HSE06 hybrid DFT gives the (010) surface of Nb8Ge (Fmmm) (9.7 Å film) a density of states within about 0.2 eV of the Fermi energy of 0.746 states/eV per atom. HSE06 hybrid DFT predicts that tetragonal Pb₂VO₄ (I4/mmm) (remark: doubtful) has a calculated electronic band gap of 0.67 eV. r²SCAN+SOC gives a V_N (q = 0) center in hexagonal LaZnAsN (P6₃mc) (32 atoms/cell) a density of states within about 0.4 eV of the Fermi energy of 0.585 states/eV per atom. HISS gives an In_Au center in A15 Ta₃Au (Pm3̄n) (1 out of 8) a density of states within about 0.4 eV of the Fermi energy of 0.743 states/eV per atom. OFR2 gives Ca6Cu2Au (P-31m) (remark: doubtful: it includes the strain energy of another functional's geometry) a formation enthalpy of -0.15 eV atom⁻¹. r²SCAN+D3(BJ)-ATM gives a P_N center in monoclinic Zr₄BN₂ (P2₁/m) (1 out of 8) a density of states within about 0.4 eV of the Fermi energy of 0.402 states/eV per atom. BLYP predicts that a S_O center (5-fold site) in hexagonal RbLiCrO₄ (P6₃) (1 out of 24) (remark: doubtful: it includes the strain energy of another functional's geometry) has a substitutional energy of 2.43 eV. MACE-MPA-0 (machine-learned potential) predicts that monoclinic ordered Zn₀.₂₅Hg₀.₇₅Se (Cm) has a compression modulus of 42 GPa. r2SCAN meta-GGA gives the (010) orthorhombic Ti₃Nb surface (Amm2) (4.7 Å slab) a work function of 3.38 eV. rVV10 gives LiH4AsCO3 (P21/c) an electron effective mass of 0.55 m₀. TPSS predicts that Y2Pt2Sn (P4/mbm) has a density of states within about 0.4 eV of the Fermi energy of 0.530 states/eV per atom. r²SCAN+rVV10 gives the (110) surface of NbNi2Al3 (P4/mmm) (8.1 Å film) (remark: doubtful: it includes the strain energy of another functional's geometry) a specific surface energy of 2.14 J m-2. HSEsol gives a freestanding sheet of monoclinic Sn₃GeS₄Se₄ (Pm) (layer count 1) an electron affinity χ of 5.29 eV. r²SCAN+D3(BJ)-ATM gives a Pd_Al center in delafossite CuAlO₂ (R3̄m) (1 out of 13) a M_tot per cell of 1 μB and a maximum local spin moment of 0.674 μB. SevenNet-0 (machine-learned potential) predicts that cubic ScTi₃Co₁₆Au₄ (P4̄3m) has a formation enthalpy of -0.15 eV atom⁻¹. HSE06+D3(BJ) predicts that a sheet of HfSn4S9Se (Cm) (2 layers) has an electron affinity χ of 5.40 eV. r2SCAN meta-GGA predicts that the (110) tetragonal InSn surface (I4₁/amd) (3.4 Å slab) has an avg. NN distance r_NN of 3.018 angstrom, a distance between the top and bottom atomic planes of the slab of 1.214 angstrom and a separation of the closest pair of atoms of 3.018 angstrom. SevenNet-0 (machine-learned potential) predicts that monoclinic Ti₂Cr₂C₃ (C2/m) has a volume per atom of 10.7 Å³ per atom. HSE12s predicts that the (101̄0) hexagonal Y₆PdBi₂ surface (P6̄2m) (14.5 Å slab) has a work function of 2.93 eV. PET-OMat-S (machine-learned potential) gives an Al_P (q = 0) center (site 5 of 6) in rhombohedral In₆AlP₆Sb (R3m) (42-atom supercell, referenced to the pure elements) a ΔE_f of 2.41 eV. DFT (PBEsol) gives a Nb_Mo center in tetragonal MoFeIr₆ (P4/mmm) (1 out of 4) (remark: not the ground state) a substitutional energy of -1.06 eV. PBEsol+DMFT predicts that trigonal Sr₃Ti₂RhO₉ (P3̄m1) has a largest persistent d-electron local moment in the paramagnet of 0.676 μB and a max. instantaneous d moment of 1.389 μB. DFT (PBEsol) gives the (112̄0) rhombohedral RuRh₂Co surface (R3̄m) (7.9 Å slab) a net magnetic moment μ of 0.45 μB/atom. optB88-vdW gives a Hᵢ (q = 0) center in trigonal KCdSbCl₆ (P312) (27-atom supercell, referenced to the pure elements) (remark: doubtful: it includes the strain energy of another functional's geometry) a ΔE_f of 1.69 eV. HSE06 hybrid DFT gives the (100) perovskite NaFeF₃ surface (8.5 Å slab) a valence band maximum below the vacuum level of 5.34 eV. r2SCAN meta-GGA predicts that orthorhombic ScCuSnSe₂Te (Cmcm) has a unit-cell edge length a of 3.975 angstrom, a lattice parameter b of 13.57 angstrom and a cell parameter along the c axis of 10.70 angstrom. MS1 predicts that Hf3Ge2 (P4/mbm) has a density of states within about 0.2 eV of the Fermi energy of 0.704 states/eV per atom. HSE12s predicts that a Fe_Ti center in L12 TiPd₃ (1 out of 8) has a spin polarization P close to the Fermi level of -4.04 %, a M_tot per cell of 4.981 μB and a maximum local spin moment of 4.125 μB. r²SCAN+D3(BJ)-ATM predicts that the (100) monoclinic Mg₂ZnN₂ surface (C2/m) (9.3 Å slab) has an electron affinity χ of 3.41 eV. DFT (PBEsol) predicts that the (010) surface of WIrO4 (Cmmm) (6.7 Å film) has a work function of 5.56 eV. MS-PBEl predicts that a N_O center (5-fold site) in cubic Ca₆TiO₈ (Fm3̄m) (12.5% N-doped) (remark: doubtful: the cells may be in different spin or electronic states, so their differences needn't come from the stated change) has a maximum local spin moment of 0.500 μB. r²SCAN+D3(BJ) gives the (100) monoclinic Al₆PAs₅ surface (C2) (12.0 Å slab) an electron affinity χ of 4.28 eV.